Relaxed structures from a DFT study of the reaction AsH3(g) → AsH2* + H* (dissociative adsorption; AsH2 goes to the Si atom and H to the Ge atom) at the two atoms of one dimer (bare Si and bare Ge) on clean Si0.5Ge0.5(001)-2×1, strained to the lattice of Si (−2.0%)

They can include metastable forms and reference structures, such as a clean host or a free molecule. Learned potentials proposed many of the starting structures, and made any amorphous part.

A slab (Ge56H32Si56), relaxed in r2SCAN+rVV10 with the first 64 atoms held:
144
Lattice="15.3748 0 0 0 15.3748 0 0 0 22.5" pbc="T T F"
H 1.922 0.803 6.033
H 5.766 0.766 6
H 9.609 0.803 6.033
H 13.453 0.766 6
H 1.922 3.04 6.033
H 9.609 3.04 6.033
H 5.766 3.078 6
H 13.453 3.078 6
H 1.922 4.647 6.033
H 5.766 4.647 6.033
H 9.609 4.61 6
H 13.453 4.61 6
H 1.922 6.884 6.033
H 5.766 6.884 6.033
H 9.609 6.921 6
H 13.453 6.921 6
H 1.922 8.453 6
H 5.766 8.453 6
H 9.609 8.453 6
H 13.453 8.491 6.033
H 13.453 10.728 6.033
H 1.922 10.765 6
H 5.766 10.765 6
H 9.609 10.765 6
H 1.922 12.335 6.033
H 5.766 12.335 6.033
H 9.609 12.297 6
H 13.453 12.335 6.033
H 1.922 14.571 6.033
H 5.766 14.571 6.033
H 9.609 14.609 6
H 13.453 14.571 6.033
Si 1.922 1.922 7.018
Ge 5.766 1.922 7.018
Si 9.609 1.922 7.018
Ge 13.453 1.922 7.018
Si 1.922 5.766 7.018
Si 5.766 5.766 7.018
Ge 9.609 5.766 7.018
Ge 13.453 5.766 7.018
Ge 1.922 9.609 7.018
Ge 5.766 9.609 7.018
Ge 9.609 9.609 7.018
Si 13.453 9.609 7.018
Si 1.922 13.453 7.018
Si 5.766 13.453 7.018
Ge 9.609 13.453 7.018
Si 13.453 13.453 7.018
Si 0 1.922 8.424
Ge 3.844 1.922 8.424
Si 7.687 1.922 8.424
Ge 11.531 1.922 8.424
Ge 0 5.766 8.424
Si 3.844 5.766 8.424
Ge 7.687 5.766 8.424
Ge 11.531 5.766 8.424
Ge 0 9.609 8.424
Si 3.844 9.609 8.424
Si 7.687 9.609 8.424
Si 11.531 9.609 8.424
Ge 0 13.453 8.424
Ge 3.844 13.453 8.424
Si 7.687 13.453 8.424
Si 11.531 13.453 8.424
Si 7.665 0 9.788
Si 15.319 0.028 9.813
Ge 7.678 3.819 9.836
Si 11.611 3.846 9.827
Ge 15.338 3.815 9.843
Si 3.899 3.869 9.789
Ge 3.826 7.688 9.818
Ge 11.529 7.718 9.848
Si 15.341 7.685 9.825
Ge 3.883 11.502 9.837
Si 7.697 11.528 9.768
Si 11.562 11.532 9.777
Si 15.37 11.533 9.814
Ge 7.653 7.714 9.851
Ge 11.548 15.343 9.859
Ge 3.831 15.373 9.87
Si 1.848 0.029 11.147
Ge 1.983 3.814 11.145
Si 1.866 7.716 11.141
Si 1.91 11.511 11.119
Si 9.622 11.535 11.075
Si 9.558 15.354 11.147
Ge 9.677 3.811 11.162
Si 9.587 7.735 11.189
Si 13.467 0.002 11.299
Ge 5.753 3.844 11.321
Si 13.451 3.822 11.307
Ge 5.725 7.699 11.348
Ge 13.466 7.708 11.321
Ge 5.842 11.518 11.299
Ge 13.472 11.544 11.27
Ge 5.785 15.365 11.312
Si 9.589 13.419 12.449
Si 1.923 1.896 12.524
Si 9.601 1.871 12.51
Ge 1.917 5.79 12.535
Si 1.905 9.628 12.467
Si 9.603 9.668 12.476
Ge 1.906 13.448 12.493
Ge 9.627 5.793 12.553
Si 13.442 1.915 12.687
Si 13.492 9.636 12.737
Si 13.496 13.477 12.706
Ge 5.718 1.915 12.808
Ge 13.493 5.736 12.782
Ge 5.757 5.765 12.827
Ge 5.766 9.622 12.834
Ge 5.789 13.435 12.808
Ge 0.041 1.863 14.041
Ge 11.467 2.038 14.05
Si 0.101 9.541 14.002
Si 3.674 9.699 14.034
Ge 11.466 9.743 14.013
Ge 11.467 13.303 13.977
Ge 7.791 1.786 14.1
Si 3.688 1.993 14.081
Si 0.098 5.908 14.123
Si 7.834 9.544 14.069
Si 3.744 13.272 14.078
Si 7.841 13.541 14.057
Si 0.047 13.567 14.069
Ge 3.755 5.634 14.222
Ge 11.493 5.604 14.185
Ge 7.776 5.94 14.192
Si 2.794 7.695 14.82
Si 8.731 11.545 14.815
Si 0.947 11.561 14.778
Si 0.955 3.886 14.85
Ge 10.563 7.696 14.918
Ge 2.855 15.306 14.882
Ge 10.546 15.341 14.857
Ge 8.722 3.853 14.979
Si 0.567 7.764 15.525
Si 8.273 7.814 15.643
Si 8.264 15.303 15.601
Si 11.026 3.776 15.681
Ge 3.218 11.482 15.662
Ge 11.01 11.539 15.699
Ge 0.474 15.368 15.691
Ge 3.212 3.739 15.753

A slab (Ge56H32Si56), relaxed in r2SCAN+rVV10 with the first 64 atoms held:
144
Lattice="15.3748 0 0 0 15.3748 0 0 0 22.5" pbc="T T F"
H 1.922 0.803 6.033
H 5.766 0.766 6
H 9.609 0.803 6.033
H 13.453 0.766 6
H 1.922 3.04 6.033
H 9.609 3.04 6.033
H 5.766 3.078 6
H 13.453 3.078 6
H 1.922 4.647 6.033
H 5.766 4.647 6.033
H 9.609 4.61 6
H 13.453 4.61 6
H 1.922 6.884 6.033
H 5.766 6.884 6.033
H 9.609 6.921 6
H 13.453 6.921 6
H 1.922 8.453 6
H 5.766 8.453 6
H 9.609 8.453 6
H 13.453 8.491 6.033
H 13.453 10.728 6.033
H 1.922 10.765 6
H 5.766 10.765 6
H 9.609 10.765 6
H 1.922 12.335 6.033
H 5.766 12.335 6.033
H 9.609 12.297 6
H 13.453 12.335 6.033
H 1.922 14.571 6.033
H 5.766 14.571 6.033
H 9.609 14.609 6
H 13.453 14.571 6.033
Si 1.922 1.922 7.018
Ge 5.766 1.922 7.018
Si 9.609 1.922 7.018
Ge 13.453 1.922 7.018
Si 1.922 5.766 7.018
Si 5.766 5.766 7.018
Ge 9.609 5.766 7.018
Ge 13.453 5.766 7.018
Ge 1.922 9.609 7.018
Ge 5.766 9.609 7.018
Ge 9.609 9.609 7.018
Si 13.453 9.609 7.018
Si 1.922 13.453 7.018
Si 5.766 13.453 7.018
Ge 9.609 13.453 7.018
Si 13.453 13.453 7.018
Si 0 1.922 8.424
Ge 3.844 1.922 8.424
Si 7.687 1.922 8.424
Ge 11.531 1.922 8.424
Ge 0 5.766 8.424
Si 3.844 5.766 8.424
Ge 7.687 5.766 8.424
Ge 11.531 5.766 8.424
Ge 0 9.609 8.424
Si 3.844 9.609 8.424
Si 7.687 9.609 8.424
Si 11.531 9.609 8.424
Ge 0 13.453 8.424
Ge 3.844 13.453 8.424
Si 7.687 13.453 8.424
Si 11.531 13.453 8.424
Si 7.683 0.001 9.781
Si 15.333 0.028 9.812
Ge 7.655 3.819 9.845
Si 11.592 3.844 9.823
Ge 15.309 3.812 9.835
Si 3.869 3.87 9.795
Ge 3.861 7.69 9.808
Ge 7.681 7.715 9.844
Si 15.369 7.686 9.828
Ge 3.856 11.502 9.845
Si 7.676 11.529 9.779
Si 11.542 11.53 9.77
Si 15.353 11.531 9.812
Ge 3.859 0.001 9.861
Ge 11.556 7.717 9.858
Ge 11.565 15.341 9.868
Si 1.878 0.034 11.122
Ge 1.937 3.817 11.145
Si 1.912 7.723 11.127
Si 1.877 11.512 11.134
Si 9.607 11.533 11.077
Si 9.569 15.353 11.149
Ge 9.661 3.81 11.163
Si 9.609 7.733 11.19
Ge 5.813 -0.001 11.302
Ge 5.717 3.849 11.334
Si 13.425 3.813 11.301
Ge 5.761 7.705 11.335
Ge 13.505 7.699 11.338
Ge 5.808 11.525 11.317
Ge 13.445 11.534 11.257
Si 13.493 15.367 11.312
Si 1.926 1.888 12.511
Si 9.598 1.87 12.512
Ge 1.92 5.802 12.516
Si 1.906 9.617 12.477
Si 9.605 9.666 12.476
Si 9.582 13.417 12.452
Ge 1.901 13.472 12.478
Ge 9.634 5.791 12.555
Si 13.438 1.907 12.693
Si 13.494 9.636 12.741
Si 13.488 13.455 12.707
Ge 5.712 1.914 12.812
Ge 13.505 5.716 12.789
Ge 5.769 5.783 12.827
Ge 5.768 9.618 12.842
Ge 5.777 13.456 12.814
Ge 0.048 2.043 14.029
Si 3.68 9.5 14.049
Si 0.102 9.709 14.01
Ge 11.468 9.746 14.014
Si 0.052 13.276 14.04
Ge 11.461 13.292 13.98
Si 3.678 1.77 14.074
Ge 7.787 1.786 14.102
Ge 11.463 2.037 14.053
Si 0.121 5.633 14.124
Si 7.84 9.541 14.069
Si 7.83 13.548 14.06
Si 3.725 13.616 14.078
Ge 11.501 5.593 14.187
Ge 3.748 5.944 14.178
Ge 7.785 5.948 14.194
Si 0.953 7.691 14.806
Si 8.717 11.55 14.816
Ge 2.821 11.563 14.842
Ge 2.824 3.832 14.911
Ge 10.579 7.692 14.915
Ge 0.908 15.317 14.9
Ge 10.547 15.336 14.857
Ge 8.714 3.853 14.982
Si 0.522 11.493 15.528
Si 0.527 3.833 15.609
Si 3.151 7.793 15.61
Si 8.292 7.816 15.647
Si 8.267 15.305 15.604
Si 11.018 3.772 15.686
Ge 10.997 11.536 15.704
Ge 3.286 15.372 15.722

A slab (Ge56H32Si56), relaxed in r2SCAN+rVV10 with the first 64 atoms held:
144
Lattice="15.3748 0 0 0 15.3748 0 0 0 22.5" pbc="T T F"
H 1.922 0.803 6.033
H 5.766 0.766 6
H 9.609 0.803 6.033
H 13.453 0.766 6
H 1.922 3.04 6.033
H 9.609 3.04 6.033
H 5.766 3.078 6
H 13.453 3.078 6
H 1.922 4.647 6.033
H 5.766 4.647 6.033
H 9.609 4.61 6
H 13.453 4.61 6
H 1.922 6.884 6.033
H 5.766 6.884 6.033
H 9.609 6.921 6
H 13.453 6.921 6
H 1.922 8.453 6
H 5.766 8.453 6
H 9.609 8.453 6
H 13.453 8.491 6.033
H 13.453 10.728 6.033
H 1.922 10.765 6
H 5.766 10.765 6
H 9.609 10.765 6
H 1.922 12.335 6.033
H 5.766 12.335 6.033
H 9.609 12.297 6
H 13.453 12.335 6.033
H 1.922 14.571 6.033
H 5.766 14.571 6.033
H 9.609 14.609 6
H 13.453 14.571 6.033
Si 1.922 1.922 7.018
Ge 5.766 1.922 7.018
Si 9.609 1.922 7.018
Ge 13.453 1.922 7.018
Si 1.922 5.766 7.018
Si 5.766 5.766 7.018
Ge 9.609 5.766 7.018
Ge 13.453 5.766 7.018
Ge 1.922 9.609 7.018
Ge 5.766 9.609 7.018
Ge 9.609 9.609 7.018
Si 13.453 9.609 7.018
Si 1.922 13.453 7.018
Si 5.766 13.453 7.018
Ge 9.609 13.453 7.018
Si 13.453 13.453 7.018
Si 0 1.922 8.424
Ge 3.844 1.922 8.424
Si 7.687 1.922 8.424
Ge 11.531 1.922 8.424
Ge 0 5.766 8.424
Si 3.844 5.766 8.424
Ge 7.687 5.766 8.424
Ge 11.531 5.766 8.424
Ge 0 9.609 8.424
Si 3.844 9.609 8.424
Si 7.687 9.609 8.424
Si 11.531 9.609 8.424
Ge 0 13.453 8.424
Ge 3.844 13.453 8.424
Si 7.687 13.453 8.424
Si 11.531 13.453 8.424
Si 7.675 0.001 9.782
Si 15.333 0.028 9.805
Ge 7.644 3.818 9.831
Si 11.575 3.847 9.839
Ge 15.314 3.816 9.848
Si 3.876 3.868 9.781
Ge 3.851 7.687 9.825
Ge 11.565 7.716 9.839
Si 15.365 7.686 9.816
Ge 3.868 11.502 9.829
Si 7.691 11.528 9.777
Si 11.546 11.532 9.783
Si 15.353 11.534 9.824
Ge 7.684 7.71 9.856
Ge 11.566 15.345 9.853
Ge 3.845 15.372 9.877
Si 1.857 0.027 11.146
Ge 1.965 3.813 11.142
Si 1.885 7.715 11.139
Si 1.9 11.511 11.119
Si 9.613 11.533 11.099
Si 9.574 15.361 11.129
Ge 9.621 3.805 11.174
Si 9.636 7.72 11.182
Si 13.49 0.01 11.286
Ge 5.718 3.839 11.31
Si 13.419 3.829 11.313
Ge 13.503 7.713 11.31
Ge 5.818 11.514 11.288
Ge 13.445 11.551 11.287
Ge 5.809 15.358 11.32
Ge 5.759 7.694 11.356
Si 9.584 13.447 12.45
Si 1.921 1.894 12.521
Si 9.594 1.857 12.516
Ge 1.921 5.787 12.533
Si 1.908 9.626 12.465
Si 9.608 9.641 12.481
Ge 1.904 13.446 12.496
Ge 9.636 5.79 12.57
Si 13.441 1.918 12.678
Si 13.493 9.635 12.74
Si 13.491 13.496 12.709
Ge 5.718 1.911 12.801
Ge 13.495 5.748 12.777
Ge 5.764 5.753 12.822
Ge 5.769 9.622 12.832
Ge 5.79 13.423 12.808
Ge 11.463 1.837 14.027
Ge 0.038 1.867 14.034
Si 0.106 9.545 13.999
Ge 11.477 9.492 14.034
Si 3.679 9.699 14.03
Ge 11.459 13.642 13.988
Si 3.688 1.99 14.074
Ge 7.775 1.988 14.124
Si 0.1 5.918 14.119
Si 7.841 9.72 14.058
Si 3.745 13.264 14.08
Si 7.841 13.295 14.055
Si 0.042 13.578 14.073
Ge 3.762 5.625 14.217
Ge 7.769 5.654 14.218
Ge 11.516 5.906 14.2
Si 0.948 3.892 14.844
Si 10.583 3.862 14.844
Si 2.805 7.691 14.811
Si 0.941 11.569 14.777
Ge 10.563 11.568 14.836
Si 8.699 15.313 14.825
Si 8.697 7.713 14.868
Ge 2.861 15.302 14.88
Si 0.579 7.768 15.522
Si 8.28 11.516 15.572
Ge 0.479 0.003 15.689
Ge 10.978 0.02 15.702
Ge 3.205 3.734 15.748
Ge 3.212 11.478 15.661
Ge 8.336 3.785 15.792
Ge 10.969 7.766 15.771

A slab (Ge56H32Si56), relaxed in r2SCAN+rVV10 with the first 64 atoms held:
144
Lattice="15.3748 0 0 0 15.3748 0 0 0 22.5" pbc="T T F"
H 1.922 0.803 6.033
H 5.766 0.766 6
H 9.609 0.803 6.033
H 13.453 0.766 6
H 1.922 3.04 6.033
H 9.609 3.04 6.033
H 5.766 3.078 6
H 13.453 3.078 6
H 1.922 4.647 6.033
H 5.766 4.647 6.033
H 9.609 4.61 6
H 13.453 4.61 6
H 1.922 6.884 6.033
H 5.766 6.884 6.033
H 9.609 6.921 6
H 13.453 6.921 6
H 1.922 8.453 6
H 5.766 8.453 6
H 9.609 8.453 6
H 13.453 8.491 6.033
H 13.453 10.728 6.033
H 1.922 10.765 6
H 5.766 10.765 6
H 9.609 10.765 6
H 1.922 12.335 6.033
H 5.766 12.335 6.033
H 9.609 12.297 6
H 13.453 12.335 6.033
H 1.922 14.571 6.033
H 5.766 14.571 6.033
H 9.609 14.609 6
H 13.453 14.571 6.033
Si 1.922 1.922 7.018
Ge 5.766 1.922 7.018
Si 9.609 1.922 7.018
Ge 13.453 1.922 7.018
Si 1.922 5.766 7.018
Si 5.766 5.766 7.018
Ge 9.609 5.766 7.018
Ge 13.453 5.766 7.018
Ge 1.922 9.609 7.018
Ge 5.766 9.609 7.018
Ge 9.609 9.609 7.018
Si 13.453 9.609 7.018
Si 1.922 13.453 7.018
Si 5.766 13.453 7.018
Ge 9.609 13.453 7.018
Si 13.453 13.453 7.018
Si 0 1.922 8.424
Ge 3.844 1.922 8.424
Si 7.687 1.922 8.424
Ge 11.531 1.922 8.424
Ge 0 5.766 8.424
Si 3.844 5.766 8.424
Ge 7.687 5.766 8.424
Ge 11.531 5.766 8.424
Ge 0 9.609 8.424
Si 3.844 9.609 8.424
Si 7.687 9.609 8.424
Si 11.531 9.609 8.424
Ge 0 13.453 8.424
Ge 3.844 13.453 8.424
Si 7.687 13.453 8.424
Si 11.531 13.453 8.424
Si 7.674 0.001 9.78
Si 15.326 0.027 9.808
Ge 7.651 3.818 9.834
Si 11.575 3.847 9.842
Ge 15.315 3.816 9.847
Si 3.883 3.868 9.785
Ge 3.842 7.686 9.824
Ge 11.56 7.718 9.843
Si 15.357 7.688 9.82
Ge 3.864 11.502 9.828
Si 7.699 11.528 9.769
Si 11.558 11.532 9.78
Si 15.351 11.534 9.822
Ge 7.684 7.709 9.854
Ge 11.562 15.343 9.856
Ge 3.835 15.373 9.875
Si 1.851 0.025 11.149
Ge 1.968 3.812 11.14
Si 1.88 7.715 11.142
Si 1.897 11.509 11.117
Si 9.62 11.531 11.085
Si 9.566 15.36 11.133
Ge 9.623 3.806 11.184
Si 9.628 7.719 11.187
Si 13.484 0.001 11.295
Ge 5.727 3.839 11.318
Si 13.422 3.829 11.314
Ge 5.756 7.683 11.347
Ge 13.495 7.725 11.321
Ge 5.827 11.514 11.271
Ge 13.453 11.552 11.295
Ge 5.803 15.371 11.309
Si 9.65 13.437 12.439
Si 1.926 1.895 12.522
Si 9.601 1.854 12.525
Ge 1.927 5.785 12.533
Si 1.908 9.627 12.466
Si 9.678 9.649 12.472
Ge 1.902 13.442 12.495
Ge 9.647 5.792 12.585
Si 13.443 1.918 12.675
Si 13.468 13.495 12.729
Ge 5.728 1.908 12.811
Ge 5.775 5.757 12.832
Ge 13.499 5.751 12.776
Ge 5.75 9.622 12.806
Si 13.472 9.642 12.762
Ge 5.767 13.424 12.779
Ge 11.474 1.834 14.034
Ge 0.041 1.869 14.034
Si 0.102 9.552 13.997
Si 7.833 9.606 14.021
Si 3.676 9.702 14.035
Si 7.83 13.401 14.012
Ge 11.436 13.5 14.028
Si 3.693 1.993 14.077
Ge 7.786 1.984 14.141
Si 0.103 5.921 14.119
Ge 11.456 9.636 14.074
Si 3.74 13.268 14.081
Si 0.037 13.576 14.07
Ge 3.767 5.627 14.218
Ge 7.779 5.653 14.239
Ge 11.534 5.914 14.216
Si 0.952 3.894 14.842
Si 10.601 3.865 14.843
Si 2.809 7.691 14.815
Si 8.917 11.51 14.817
Si 0.944 11.572 14.78
Si 8.798 15.345 14.838
Si 8.798 7.674 14.886
Ge 2.859 15.308 14.882
Si 0.584 7.775 15.517
Ge 11.156 11.582 15.641
Ge 0.479 0.001 15.686
Ge 3.21 3.736 15.749
Ge 3.22 11.482 15.666
Ge 11.061 15.349 15.685
Ge 8.356 3.783 15.798
Ge 11.05 7.817 15.757

A slab (Ge56H32Si56), relaxed in r2SCAN+rVV10 with the first 64 atoms held:
144
Lattice="15.3748 0 0 0 15.3748 0 0 0 25" pbc="T T F"
H 1.922 0.803 6.033
H 5.766 0.766 6
H 9.609 0.803 6.033
H 13.453 0.766 6
H 1.922 3.04 6.033
H 9.609 3.04 6.033
H 5.766 3.078 6
H 13.453 3.078 6
H 1.922 4.647 6.033
H 5.766 4.647 6.033
H 9.609 4.61 6
H 13.453 4.61 6
H 1.922 6.884 6.033
H 5.766 6.884 6.033
H 9.609 6.921 6
H 13.453 6.921 6
H 1.922 8.453 6
H 5.766 8.453 6
H 9.609 8.453 6
H 13.453 8.491 6.033
H 13.453 10.728 6.033
H 1.922 10.765 6
H 5.766 10.765 6
H 9.609 10.765 6
H 1.922 12.335 6.033
H 5.766 12.335 6.033
H 9.609 12.297 6
H 13.453 12.335 6.033
H 1.922 14.571 6.033
H 5.766 14.571 6.033
H 9.609 14.609 6
H 13.453 14.571 6.033
Si 1.922 1.922 7.018
Ge 5.766 1.922 7.018
Si 9.609 1.922 7.018
Ge 13.453 1.922 7.018
Si 1.922 5.766 7.018
Si 5.766 5.766 7.018
Ge 9.609 5.766 7.018
Ge 13.453 5.766 7.018
Ge 1.922 9.609 7.018
Ge 5.766 9.609 7.018
Ge 9.609 9.609 7.018
Si 13.453 9.609 7.018
Si 1.922 13.453 7.018
Si 5.766 13.453 7.018
Ge 9.609 13.453 7.018
Si 13.453 13.453 7.018
Si 0 1.922 8.424
Ge 3.844 1.922 8.424
Si 7.687 1.922 8.424
Ge 11.531 1.922 8.424
Ge 0 5.766 8.424
Si 3.844 5.766 8.424
Ge 7.687 5.766 8.424
Ge 11.531 5.766 8.424
Ge 0 9.609 8.424
Si 3.844 9.609 8.424
Si 7.687 9.609 8.424
Si 11.531 9.609 8.424
Ge 0 13.453 8.424
Ge 3.844 13.453 8.424
Si 7.687 13.453 8.424
Si 11.531 13.453 8.424
Si 7.675 0.001 9.782
Si 15.333 0.028 9.805
Ge 7.644 3.818 9.831
Si 11.575 3.847 9.839
Ge 15.314 3.816 9.848
Si 3.876 3.868 9.781
Ge 3.851 7.687 9.825
Ge 11.565 7.716 9.839
Si 15.365 7.686 9.816
Ge 3.868 11.502 9.829
Si 7.691 11.528 9.777
Si 11.546 11.532 9.783
Si 15.354 11.534 9.824
Ge 7.684 7.71 9.856
Ge 11.566 15.345 9.853
Ge 3.845 15.372 9.877
Si 1.857 0.027 11.146
Ge 1.965 3.813 11.142
Si 1.885 7.715 11.139
Si 1.9 11.511 11.119
Si 9.613 11.533 11.099
Si 9.574 15.361 11.129
Ge 9.621 3.805 11.174
Si 9.636 7.72 11.182
Si 13.49 0.01 11.286
Ge 5.718 3.839 11.31
Si 13.419 3.829 11.313
Ge 13.503 7.713 11.31
Ge 5.818 11.514 11.288
Ge 13.445 11.551 11.287
Ge 5.809 15.358 11.32
Ge 5.759 7.694 11.356
Si 9.584 13.447 12.45
Si 1.921 1.894 12.521
Si 9.594 1.857 12.516
Ge 1.921 5.787 12.533
Si 1.908 9.626 12.465
Si 9.608 9.641 12.481
Ge 1.904 13.446 12.496
Ge 9.636 5.79 12.57
Si 13.441 1.918 12.678
Si 13.493 9.635 12.74
Si 13.491 13.496 12.709
Ge 5.718 1.911 12.801
Ge 13.495 5.748 12.777
Ge 5.764 5.753 12.822
Ge 5.769 9.622 12.832
Ge 5.79 13.423 12.808
Ge 11.463 1.837 14.027
Ge 0.038 1.867 14.034
Si 0.106 9.545 13.999
Ge 11.477 9.492 14.034
Si 3.679 9.699 14.03
Ge 11.459 13.642 13.988
Si 3.688 1.99 14.074
Ge 7.775 1.988 14.124
Si 0.1 5.918 14.119
Si 7.841 9.72 14.058
Si 3.745 13.264 14.08
Si 7.841 13.295 14.055
Si 0.042 13.578 14.073
Ge 3.762 5.625 14.217
Ge 7.769 5.654 14.218
Ge 11.516 5.906 14.2
Si 0.948 3.892 14.844
Si 10.583 3.862 14.844
Si 2.805 7.691 14.811
Si 0.941 11.569 14.777
Ge 10.563 11.568 14.836
Si 8.699 15.313 14.825
Si 8.697 7.713 14.868
Ge 2.861 15.302 14.88
Si 0.579 7.768 15.522
Si 8.28 11.516 15.572
Ge 0.479 0.003 15.689
Ge 10.978 0.02 15.702
Ge 3.205 3.734 15.748
Ge 3.212 11.478 15.661
Ge 8.336 3.785 15.792
Ge 10.969 7.766 15.771

A slab (AsGe56H35Si56), relaxed in r2SCAN+rVV10 with the first 64 atoms held:
148
Lattice="15.3748 0 0 0 15.3748 0 0 0 25" pbc="T T F"
H 1.922 0.803 6.033
H 5.766 0.766 6
H 9.609 0.803 6.033
H 13.453 0.766 6
H 1.922 3.04 6.033
H 9.609 3.04 6.033
H 5.766 3.078 6
H 13.453 3.078 6
H 1.922 4.647 6.033
H 5.766 4.647 6.033
H 9.609 4.61 6
H 13.453 4.61 6
H 1.922 6.884 6.033
H 5.766 6.884 6.033
H 9.609 6.921 6
H 13.453 6.921 6
H 1.922 8.453 6
H 5.766 8.453 6
H 9.609 8.453 6
H 13.453 8.491 6.033
H 13.453 10.728 6.033
H 1.922 10.765 6
H 5.766 10.765 6
H 9.609 10.765 6
H 1.922 12.335 6.033
H 5.766 12.335 6.033
H 9.609 12.297 6
H 13.453 12.335 6.033
H 1.922 14.571 6.033
H 5.766 14.571 6.033
H 9.609 14.609 6
H 13.453 14.571 6.033
Si 1.922 1.922 7.018
Ge 5.766 1.922 7.018
Si 9.609 1.922 7.018
Ge 13.453 1.922 7.018
Si 1.922 5.766 7.018
Si 5.766 5.766 7.018
Ge 9.609 5.766 7.018
Ge 13.453 5.766 7.018
Ge 1.922 9.609 7.018
Ge 5.766 9.609 7.018
Ge 9.609 9.609 7.018
Si 13.453 9.609 7.018
Si 1.922 13.453 7.018
Si 5.766 13.453 7.018
Ge 9.609 13.453 7.018
Si 13.453 13.453 7.018
Si 0 1.922 8.424
Ge 3.844 1.922 8.424
Si 7.687 1.922 8.424
Ge 11.531 1.922 8.424
Ge 0 5.766 8.424
Si 3.844 5.766 8.424
Ge 7.687 5.766 8.424
Ge 11.531 5.766 8.424
Ge 0 9.609 8.424
Si 3.844 9.609 8.424
Si 7.687 9.609 8.424
Si 11.531 9.609 8.424
Ge 0 13.453 8.424
Ge 3.844 13.453 8.424
Si 7.687 13.453 8.424
Si 11.531 13.453 8.424
Si 7.675 0 9.783
Si 15.34 0.028 9.806
Ge 7.643 3.819 9.832
Si 11.575 3.847 9.839
Ge 15.314 3.817 9.848
Si 3.873 3.867 9.783
Ge 3.854 7.685 9.823
Ge 11.566 7.715 9.839
Si 15.369 7.687 9.817
Ge 3.864 11.502 9.828
Si 7.688 11.529 9.778
Si 11.544 11.532 9.784
Si 15.353 11.534 9.823
Ge 3.85 0.001 9.872
Ge 7.684 7.71 9.857
Ge 11.568 15.344 9.853
Si 1.87 0.029 11.143
Ge 1.963 3.817 11.148
Si 1.893 7.721 11.138
Si 1.898 11.519 11.118
Si 9.61 11.537 11.1
Si 9.575 15.362 11.129
Ge 9.62 3.811 11.175
Si 9.637 7.723 11.182
Si 13.493 0.005 11.285
Ge 5.714 3.837 11.312
Si 13.419 3.824 11.313
Ge 13.504 7.71 11.308
Ge 5.813 11.513 11.287
Ge 13.443 11.549 11.285
Ge 5.807 15.356 11.321
Ge 5.758 7.695 11.357
Si 1.921 1.895 12.523
Si 9.592 1.86 12.511
Ge 1.919 5.795 12.533
Si 1.907 9.629 12.457
Si 9.603 9.644 12.478
Si 9.576 13.449 12.455
Ge 1.892 13.459 12.481
Ge 9.633 5.795 12.576
Si 13.439 1.912 12.678
Si 13.495 9.63 12.737
Si 13.492 13.493 12.709
Ge 5.713 1.908 12.804
Ge 13.494 5.745 12.776
Ge 5.759 5.752 12.823
Ge 5.755 9.622 12.832
Ge 5.769 13.419 12.809
Ge 0.034 1.848 14.039
Ge 11.459 1.836 14.024
Si 0.123 9.532 13.967
Ge 11.476 9.492 14.029
Si 3.664 9.712 14.035
Si 0.07 13.553 14.029
Ge 11.459 13.641 13.987
Si 3.683 1.99 14.083
Ge 7.776 1.975 14.117
Si 0.097 5.901 14.119
Si 7.833 9.707 14.051
Si 3.718 13.254 14.075
Si 7.824 13.287 14.058
Ge 3.756 5.632 14.22
Ge 7.761 5.642 14.224
Ge 11.518 5.905 14.202
Si 0.947 3.874 14.848
Si 10.582 3.862 14.843
Si 2.799 7.699 14.808
Ge 10.554 11.568 14.827
Si 8.692 15.298 14.827
Si 8.689 7.701 14.869
Ge 2.848 15.298 14.874
Si 0.798 11.538 14.984
Si 0.568 7.763 15.505
Si 8.274 11.503 15.563
Ge 10.972 0.02 15.699
Ge 3.204 3.737 15.747
Ge 3.199 11.48 15.684
Ge 0.469 15.345 15.667
Ge 8.336 3.77 15.79
Ge 10.963 7.768 15.766
H 13.517 11.326 17.095
As 15.014 11.444 17.112
H 15.369 10.32 18.035
H 15.185 12.628 18.015
